DFT results

## TiSn3S4Te2Se2 (C2/m, monoclinic)
WC results
remark: doubtful: it includes the strain energy of another functional's geometry
enthalpy of mixing ΔH_mix from the C2/m end members TiSn3S4Te4 and TiSn3S4Se4: -2.568 meV per atom